Computed values

| crystal | theory | remark | reaction threshold energy from thermochemistry at 0 K [eV] |
|---|---|---|---|
| the gas-phase dissociative ionization e⁻ + Nb(NtBu)F3 → Nb(NtBu)F2⁺ + F + 2 e⁻ | PBE0-D3(BJ)//ωB97X-D3(BJ) | not checked against measurements | 13.67 |
| gas-phase dissociative electron attachment e⁻ + BH2(SiMe3) → BH(SiMe3) + H⁻ | PBE0-D3(BJ)//ωB97X-D3(BJ) | not checked against measurements | 3.53 |
| gas-phase reaction e + W(PH3) → W⁺ + PH3 + 2e | B2GP-PLYP-D3(BJ)//ωB97X-D3(BJ) | not checked against measurements; a ground state's spin is unsure; the neutral has a lower form | 8.59 |
| gas-phase dissociative electron attachment e⁻ + PEt3 → PEt2⁻ + C2H5 | CCSD(T)//ωB97X-D3(BJ) | not checked against measurements | 2.21 |